DFT results

Task: estimate the PBEsol result for the (10-10) surface of 1T-NiTe2 [P-3m1] (10.0 Å film).
Answer: surface energy σ 0.70 J/m²

Q: What does SevenNet-l3i5+D3(BJ) (machine-learned potential) give for Bi<sub>5</sub>SbTe<sub>9</sub> [Cm]?
A: The V/N is 33.2 Å^3/atom.

Task: estimate the PBE+D3(BJ) result for a freestanding sheet of WS<sub>2</sub> (tungsten sulfide) [P6<sub>3</sub>/mmc] (2-layer slab).
Answer: cleavage energy 0.57 J/m²

Q: What does r2SCAN give for a (010) slab of Au-Cu-Sn compound AuCuSn<sub>2</sub> [Imm2] (5.3 Å thick film) (remark: doubtful: it includes the strain energy of another functional's geometry)?
A: The surface energy σ is 1.01 J/m².

Q: What does PBEsol give for rocksalt NZr(001) surface (18.2 Å thick film)?
A: The E<sub>vac</sub> − E<sub>F</sub> is 2.34 eV.
Measurements on NZr (Fm-3m) find a work function of 3.9 eV.

Task: estimate the PBEsol result for the (11-20) surface of nickeline (NiAs) [P63/mmc] (7.2 Å film).
Answer: surface energy σ 1.16 J/m²

Q: What does WC give for a (10-10) slab of Nb-Mo compound NbMo<sub>2</sub> [P-3m1] (11.6 Å thick film) (remark: doubtful: it includes the strain energy of another functional's geometry)?
A: The surface energy σ is 3.15 J/m².

Task: estimate the WC result for L10 NiPt(110) surface (7.6 Å thick film).
Answer: net magnetic moment μ 0.51 μB/atom